{"formula": "P-3m1 Co2AlSi2(11-20) on P63mc CdS(11-20)", "xc": "r2SCAN+rVV10", "remark": "this method failed a lab check: work of separation", "work per unit area to separate the interface into two free surfaces [J m⁻²]": 1.21}
{"formula": "cubic LaZn (110) on cubic AlP (110)", "xc": "r2SCAN+rVV10", "remark": "this method failed a lab check: work of separation", "work per unit area to separate the interface into two free surfaces [J m⁻²]": 2.08}